Simulation summary

r2SCAN+rVV10 predicts that Ca$_{2}$P (#225) has a nearest neighbours (Ca–P) of 2.94 Å.
r2SCAN predicts that DyGePd2 (Pnma) has a nearest neighbours (Pd–Ge) of 2.51 Å and a nearest neighbours (Dy–Ge) of 2.99 Å.
r2SCAN gives KAg$_{3}$O$_{2}$ (#72) a nearest neighbours (Ag–O) of 2.08 Å and a nearest neighbours (K–O) of 2.60 Å.
r2SCAN gives ZrRh5Si (P4/mmm) a nearest neighbours (Rh–Si) of 2.41 Å, a nearest neighbours (Rh–Rh) of 2.73 Å and a nearest neighbours (Zr–Rh) of 2.78 Å.
r2SCAN predicts that Au$_{2}$SiBi (#166) has a nearest neighbours (Au–Si) of 2.57 Å and a nearest neighbours (Au–Bi) of 3.00 Å.
r2SCAN predicts that CsTlZnF4 (P21/m) has a nearest neighbours (Zn–F) of 1.89 Å, a nearest neighbours (Tl–F) of 2.61 Å and a nearest neighbours (Cs–F) of 3.01 Å.
r2SCAN predicts that VMoFe$_{2}$ (#123) has a nearest neighbours (V–Fe) of 2.53 Å and a nearest neighbours (Mo–Fe) of 2.63 Å.
r2SCAN predicts that Rb$_{3}$Ca(PO$_{4}$)$_{2}$ (#12) has a nearest neighbours (P–O) of 1.54 Å, a nearest neighbours (Ca–O) of 2.33 Å and a nearest neighbours (Rb–O) of 2.77 Å.
r2SCAN+U+rVV10 predicts that Tl$_{2}$Fe$_{2}$Br$_{7}$ (#8) has a nearest neighbours (Fe–Br) of 2.36 Å and a nearest neighbours (Tl–Br) of 3.24 Å.
r2SCAN gives Ag$_{3}$Zn (#194) a nearest neighbours (Ag–Ag) of 2.83 Å and a nearest neighbours (Ag–Zn) of 2.84 Å.
r2SCAN predicts that YPdZnGa$_{2}$ (#119) has a nearest neighbours (Ga–Ga) of 2.43 Å, a nearest neighbours (Pd–Ga) of 2.51 Å, a nearest neighbours (Zn–Ga) of 2.51 Å and a nearest neighbours (Y–Ga) of 3.18 Å.
r2SCAN predicts that La$_{5}$Ag$_{2}$Ga$_{2}$ (#64) has a nearest neighbours (Ga–Ga) of 2.57 Å, a nearest neighbours (La–Ag) of 3.18 Å and a nearest neighbours (La–Ga) of 3.20 Å.
r2SCAN predicts that Zr3Co2Si4 (C2/m) has a nearest neighbours (Co–Si) of 2.25 Å and a nearest neighbours (Zr–Si) of 2.73 Å.
r2SCAN+U predicts that NaNiIrF6 (P-31c) has a nearest neighbours (Ir–F) of 2.02 Å, a nearest neighbours (Ni–F) of 2.02 Å and a nearest neighbours (Na–F) of 2.29 Å.
r2SCAN predicts that Ca$_{3}$Rh$_{4}$Ge$_{4}$ (#71) has a nearest neighbours (Rh–Ge) of 2.39 Å, a nearest neighbours (Ca–Rh) of 3.14 Å and a nearest neighbours (Ca–Ge) of 3.18 Å.
r2SCAN+U+rVV10 gives Cs$_{3}$Mn$_{2}$SnBr$_{9}$ (#164) a nearest neighbours (Mn–Br) of 2.67 Å, a nearest neighbours (Sn–Br) of 2.90 Å and a nearest neighbours (Cs–Br) of 3.86 Å.
r2SCAN+rVV10 gives K$_{2}$Sn$_{3}$Br$_{8}$ (#12) a nearest neighbours (Sn–Br) of 2.86 Å and a nearest neighbours (K–Br) of 3.24 Å.
r2SCAN gives Ti$_{2}$NiPtGa$_{2}$ (#187) a nearest neighbours (Ni–Ga) of 2.47 Å, a nearest neighbours (Pt–Ga) of 2.47 Å and a nearest neighbours (Ti–Ti) of 2.64 Å.
r2SCAN gives NaHg$_{5}$ (#65) a nearest neighbours (Hg–Hg) of 3.01 Å and a nearest neighbours (Na–Hg) of 3.17 Å.
r2SCAN+rVV10 predicts that BaYNiSe$_{3}$ (#63) has a nearest neighbours (Ni–Se) of 2.44 Å, a nearest neighbours (Y–Se) of 2.80 Å and a nearest neighbours (Ba–Se) of 3.23 Å.
r2SCAN gives AcScTeO$_{6}$ (#149) a nearest neighbours (Te–O) of 1.93 Å, a nearest neighbours (Sc–O) of 2.10 Å and a nearest neighbours (Ac–O) of 2.55 Å.
r2SCAN predicts that Ca4CuGa (I422) has a nearest neighbours (Ca–Cu) of 3.17 Å and a nearest neighbours (Ca–Ga) of 3.17 Å.
r2SCAN+U predicts that NiPtHfO$_{6}$ (#102) has a nearest neighbours (Pt–O) of 1.92 Å, a nearest neighbours (Ni–O) of 1.99 Å and a nearest neighbours (Hf–O) of 2.05 Å.
r2SCAN+U predicts that Ni5Te2O12 (C2) has a nearest neighbours (Ni–O) of 1.86 Å and a nearest neighbours (Te–O) of 1.91 Å.